Calculated properties

compound	symmetry	method	result
Zr3TiPd2	P4mm	r²SCAN	Zr 4d electron count per atom (filled states) 3.1; occupied Zr 4d band centre relative to EF -1.71 eV; Ti 3d electron count per atom (filled states) 2.8; occupied Ti 3d band centre relative to EF -1.43 eV; Pd 4d electron count per atom (filled states) 9.2; occupied Pd 4d band centre relative to EF -3.83 eV
Ga2Ba5	Ibam, orthorhombic	r²SCAN	Ba-5d N(EF) per eV per Ba atom 0.23; Ga-4s N(EF) per eV per Ga atom 0.008; Ga-4p N(EF) per eV per Ga atom 0.35
TiMnO3	R3c, rhombohedral	r²SCAN+U	net magnetic moment μ 0.00 μB per atom
Ni2FeGeO6	P1	HSE	largest absolute integrated magnetization in any Fe atomic sphere 3.96 Bohr magnetons; largest absolute integrated magnetization in any Ni atomic sphere 1.67 Bohr magnetons; largest absolute integrated magnetization in any O atomic sphere 0.11 Bohr magnetons
ZnMnCr2	P4mm, tetragonal	r²SCAN	interband part of Im ε(ω) at a photon energy of 0.5 eV 4.7; interband part of Im ε(ω) at a photon energy of 0.75 eV 14; interband part of Im ε(ω) at a photon energy of 1 eV 15; interband part of Im ε(ω) at a photon energy of 1.25 eV 16; interband part of Im ε(ω) at a photon energy of 1.5 eV 20; interband part of Im ε(ω) at a photon energy of 2 eV 16
InPa2Sb3	P-4m2, tetragonal	r²SCAN+rVV10	N(EF) 0.50 per eV per atom
Sn2Zn2SbP3	C2, monoclinic	r²SCAN+rVV10	elastic constant C44 50.3 GPa; elastic constant C55 34.8 GPa; elastic constant C66 49.6 GPa; elastic constant C15 -11.9 GPa; elastic constant C25 0.0 GPa; elastic constant C35 11.6 GPa
CrZnMg2N4	I-42m, tetragonal	r²SCAN	elastic constant C11 212 GPa; elastic constant C12 112 GPa; elastic constant C13 116 GPa; elastic constant C33 209 GPa; elastic constant C44 80.5 GPa; elastic constant C66 89.9 GPa
In2Pd3CoSe6	P-3m1, trigonal	r²SCAN	first-neighbor distance r(Co–Se) 2.43 Å; first-neighbor distance r(Pd–Se) 2.48 Å; first-neighbor distance r(Pd–In) 2.84 Å
Zn8ZrSc2	Immm, orthorhombic	r²SCAN	interband part of Im ε(ω) at a photon energy of 3 eV 13; interband part of Im ε(ω) at a photon energy of 5 eV 11
CuPdSrAs2	P4/nmm, tetragonal	r²SCAN	first-neighbor distance r(Cu–As) 2.44 Å; first-neighbor distance r(Pd–As) 2.57 Å; first-neighbor distance r(Sr–As) 3.29 Å
Pa3IBr7	P3m1, trigonal	r²SCAN+rVV10	in-plane (ab) hole effective mass 2.0 m_e; c-axis hole mass mh,c 14 m_e
K3FeO4	Pnma	r²SCAN+U	calculated smallest valence-to-conduction band separation at the same k-point 0.69 eV
GaInCs2S4	Fddd, orthorhombic	r²SCAN+rVV10	occupied Ga 4s band center relative to the valence band maximum -6.72 eV; Ga 4p electron count per atom (filled states) 1.7; S 3p electron count per atom (filled states) 4.8; occupied S 3p band center relative to the valence band maximum -1.38 eV
C13H11NO3S	P-1, triclinic	r²SCAN+SOC	spin-splitting energy ΔE (VB) 0.00 meV; valence-band spin-splitting constant 0.00 eV Å; SOC-induced conduction-band spin splitting 0.00 meV; spin-splitting coefficient α for conduction electrons 0.00 eV Å
Ca2Cu3Zn2	C2/m	r²SCAN	magnitude of e²qQ/h at the Zn site 19.8 MHz; highest Zn NQR frequency 5.92 MHz
CoMgY2	P4/mmm, tetragonal	r²SCAN	CIE L* 76; a* coordinate in CIELAB color space -2; colour coordinate b* -2; CIELAB chroma 3
Ga3RuCa3	C2/m, monoclinic	r²SCAN	first-neighbor distance r(Ru–Ga) 2.45 Å; distance between nearest gallium atoms 2.56 Å; first-neighbor distance r(Ca–Ga) 3.04 Å; first-neighbor distance r(Ca–Ru) 3.11 Å
Sn2Mg3O7	Cmc21, orthorhombic	r²SCAN	electron band mass 0.33 m_e
Sr6YGaB6O18	R-3, rhombohedral	r²SCAN+SOC	spin-splitting energy ΔE (VB) 0.00 meV; valence-band spin-splitting constant 0.00 eV Å; SOC-induced conduction-band spin splitting 0.00 meV; spin-splitting coefficient α for conduction electrons 0.00 eV Å
GaInPd2Sc4	R-3m, rhombohedral	r²SCAN	In 5p electron count per atom (filled states) 2.8; occupied In 5p band centre relative to EF -2.38 eV; Ga 4s electron count per atom (filled states) 1.3; occupied Ga 4s band centre relative to EF -6.56 eV; Ga 4p electron count per atom (filled states) 2.8; occupied Ga 4p band centre relative to EF -2.20 eV
NiHg2CuF8	P-1, triclinic	r²SCAN+U	F 2p electron count per atom (filled states) 5.7; occupied F 2p band center relative to the valence band maximum -2.92 eV
Zn8Mg3La3	Immm, orthorhombic	r²SCAN	Re εr at 633 nm wavelength -8.8; imaginary relative permittivity (2nk) at 633 nm 20
Al4ZnAu3Ca2	P-4m2, tetragonal	r²SCAN	hyperbolic bandwidth 0.00 eV; average interband contribution to Im(ε) in the 800–2500 nm range 33
SrBaSbI	R3m, rhombohedral	r²SCAN+rVV10	calculated smallest valence-to-conduction band separation at the same k-point 1.57 eV; calculated Eg^SOC 1.30 eV
Cr2CuCaBa2F14	C2/c, monoclinic	r²SCAN+U	zz component of the Ba electric-field-gradient tensor in its principal axis system 5.20 ×10²¹ V/m²; asymmetry parameter of the electric field gradient at Ba 0.30; magnitude of e²qQ/h at the Ba site 29.7 MHz; highest Ba NQR frequency 15.1 MHz; zz component of the Ca electric-field-gradient tensor in its principal axis system 2.57 ×10²¹ V/m²; asymmetry parameter of the electric field gradient at Ca 0.75
Ca3Ni4Ge4	Immm	r²SCAN	mean Bader effective charge QB of Ca 1.41 e; mean Bader effective charge QB of Ni -0.46 e; mean Bader effective charge QB of Ge -0.59 e
ZnHgSe2	I-42d, tetragonal	r²SCAN+rVV10 shifted to the HSE06 gap	n(0) 2.83; ε∞ 8.03; real part of the complex refractive index at 589 nm 2.98; zero-frequency electronic birefringence Δn(0) 0.051; birefringence (λ = 589 nm) 0.084; photon energy hν at the 1 per micron onset of direct absorption 1.06 eV
C10H14N4O2	Cc, monoclinic	r²SCAN+rVV10	m*_DOS (electrons) 4.1 m_e; effective density of states in the conduction band at room temperature 2.1e+20 cm^-3; energy separation between the two lowest conduction bands 0.11 eV; effective mass of holes 7.9 m_e; hole density-of-states effective mass 7.2 m_e; valence band effective density of states Nv at room temperature 4.9e+20 cm^-3
Pd2NbTi	P4/mmm, tetragonal	r²SCAN	interband part of Im ε(ω) at a photon energy of 0.5 eV 67; interband part of Im ε(ω) at a photon energy of 0.75 eV 52; interband part of Im ε(ω) at a photon energy of 1 eV 47; interband part of Im ε(ω) at a photon energy of 1.25 eV 45; interband part of Im ε(ω) at a photon energy of 1.5 eV 31; interband part of Im ε(ω) at a photon energy of 2 eV 16
MgPd2In3	Cmcm	r²SCAN	first-neighbor distance r(Pd–In) 2.70 Å; first-neighbor distance r(Mg–Pd) 2.74 Å
PdMnY2C	P4/mmm, tetragonal	r²SCAN	volume scaling exponent of the magnetic moment 0.89; bulk modulus 99.7 GPa